{"formula": "Zn3AgBa2", "sg": "Cm, No. 8", "xc": "DFT-r2SCAN", "volume [Å3/atom]": 26.3}
{"formula": "W7Zr24MnN48", "sg": "Cm, No. 8", "xc": "DFT-r2SCAN", "volume [Å3/atom]": 12.4}